Simulation summary

Calculations on a complex of a vacancy on the Si sublattice and a S-on-C substitution in 4H-SiC in P6$_{3}$mc (4H polytype, charge -2, on the Si site with 4 C at 1.88 to 1.89 Å and the C site with 4 Si at 1.88 to 1.90 Å, atom: S with 3 Si at 2.17 to 2.19 Å, part of the defect) with r²SCAN yield a ground-state q$_{Bader}$(S) of -1.44 e.